Q: What does r2SCAN meta-GGA give for an H atom (neighbours Zn at 1.68 Å (which has 3 O), In at 1.98 Å (6 O); nearest O at 2.41 and 2.74 Å) at an O vacancy with one H 4.1 Å away (charge 0; as H on metal; the missing O was bonded to 2 In, 1 Ga and 1 Zn; the metals nearest to the vacant site are In at 1.9 Å, In at 2.1 Å, Zn at 2.2 Å, Ga at 3.3 Å and Ga at 3.4 Å) in amorphous InGaZnO₄ (remark: not checked against measurements; a learned potential made the glass; it may ionize in a larger cell; this form is never the stable one in HSE06)?
A: The ¹H isotropic hyperfine parameter a is 15 MHz, the smallest-magnitude eigenvalue of the ¹H hyperfine matrix is 14.4 MHz, the principal hyperfine parameter Aii of ¹H (second largest in magnitude) is 14.4 MHz and the principal hyperfine parameter Aii of ¹H (largest in magnitude) is 16.1 MHz.

Q: What does r2SCAN meta-GGA give for an H atom (neighbours In at 1.91 Å (which has 4 O), In at 2.05 Å (5 O); nearest O at 2.70 and 2.85 Å) at an O vacancy holding one H (charge 0; as H on metal; the missing O was bonded to 3 In; nearest metals In at 1.9 Å, In at 2.3 Å, In at 2.8 Å, In at 3.1 Å and Ga at 3.1 Å) in amorphous 4:1:1 indium-gallium-zinc oxide (remark: not checked against measurements; a learned potential made the glass; the structure isn't a minimum in HSE06; this form is never the stable one in HSE06)?
A: The ¹H isotropic hyperfine parameter a is 18.4 MHz, the smallest-magnitude eigenvalue of the ¹H hyperfine matrix is 16.7 MHz, the principal hyperfine parameter Aii of ¹H (second largest in magnitude) is 17.0 MHz and the principal hyperfine parameter Aii of ¹H (largest in magnitude) is 21.4 MHz.

Task: estimate the r2SCAN meta-GGA result for an H atom (neighbours Ga at 1.64 Å (which has 3 O), Ga at 1.80 Å (3 O); nearest O at 2.62 and 2.70 Å) at an O vacancy holding one H (charge 0; as H on metal; the missing O was bonded to 2 Ga and 1 Zn; nearest metals Ga at 1.7 Å, Ga at 1.9 Å, Zn at 2.3 Å, Zn at 3.0 Å and Zn at 3.3 Å) in gallium zinc oxide (amorphous, 1 Ga per 1 Zn) (remark: not checked against measurements; a learned potential made the glass; it may ionize in a larger cell; this form is never the stable one in HSE06).
Answer: ¹H isotropic hyperfine parameter a 60.9 MHz, smallest-magnitude eigenvalue of the ¹H hyperfine matrix 49.9 MHz, principal hyperfine parameter Aii of ¹H (second largest in magnitude) 50.7 MHz and principal hyperfine parameter Aii of ¹H (largest in magnitude) 82.1 MHz

Task: estimate the HSE06 on r2SCAN geometries result for an H atom (neighbours In at 1.79 Å (which has 5 O), In at 1.98 Å (5 O); nearest O at 2.47 and 2.52 Å) at an O vacancy with one H 3.8 Å away (charge 0; as H on metal; the missing O was bonded to 2 In and 1 Zn; the metals nearest to the vacant site are Zn at 1.6 Å, Ga at 1.8 Å, Zn at 2.2 Å, Zn at 3.1 Å and In at 3.1 Å) in amorphous 2:1:2 indium-gallium-zinc oxide (remark: not checked against measurements; a learned potential made the glass; this form is never the stable one in HSE06).
Answer: ¹H isotropic hyperfine parameter a 7.9 MHz, smallest-magnitude eigenvalue of the ¹H hyperfine matrix 6.9 MHz, principal hyperfine parameter Aii of ¹H (second largest in magnitude) 7.2 MHz and principal hyperfine parameter Aii of ¹H (largest in magnitude) 9.5 MHz

Task: estimate the LAK on r2SCAN geometries result for an H that isn't a hydroxyl's at an O vacancy holding one H (charge 0; with one electron trapped on metals) in amorphous 5:1:3 indium-gallium-zinc oxide (remark: not checked against measurements; a learned potential made the glass; such forms are almost never the stable ones; most sites may ionize in a larger cell; some sites aren't minima in HSE06; some sites ionize in HSE06).
Answer: mean ¹H Fermi contact hyperfine coupling across 5 sites 54 MHz, lowest isotropic hyperfine constant of ¹H across 5 sites 12 MHz, isotropic ¹H HFCC (max. of 5 sites) 84 MHz and 1σ(A_iso) for ¹H over 5 sites 32 MHz